Simulation summary

Ta3Te (tantalum telluride) [No. 223]
functional: WC
remark: doubtful: it includes the strain energy of another functional's geometry
formation energy from the elements: 0.02 eV atom⁻¹

HfTiO (hafnium titanium oxide) [No. 13], periodic 2/2 multilayer
functional: SevenNet-0 (machine-learned potential)
VRH shear modulus G: 77.66 GPa
VRH Young's modulus: 209.5 GPa
Poisson's ratio ν_H in the Hill approximation: 0.349
speed of sound (longitudinal, polycrystalline): 5.814 km/s
v_t (polycrystal): 2.803 km/s
Θ_D (elastic): 393.3 K

MnMoCo2Ni4 [P4/mmm], 1 + 1 superlattice
functional: DFT (PBEsol)
magnetic moment: 0.62 μB/atom

LaCuAuGaGe [Imm2], 3 + 3 superlattice
functional: DFT (PBEsol)
electronic density of states near the Fermi level (within about 0.4 eV): 0.424 states/eV per atom

Zn2VSe2S2 [C2], 1 + 1 superlattice
functional: DFT (PBEsol)
reflectivity at 589 nm: 32.98 %
real refractive index (589 nm): 3.574
extinction coefficient at 589 nm: 0.638
real refractive index (193 nm): 2.168
extinction coefficient at 193 nm: 1.577

MnCoFe6Pd2Ni2 [No. 6], periodic 2/2 multilayer
functional: DFT (PBEsol)
remark: doubtful
volume per atom: 11.6 A^3/atom

Ti2CuAl3 [P-6m2]
functional: revTPSS
remark: doubtful: it includes the strain energy of another functional's geometry
formation energy from the elements: -0.34 eV atom⁻¹

CaCuBi [F-43m]
functional: DFT-LDA
electronic density of states near the Fermi level (within about 0.4 eV): 0.094 states/eV per atom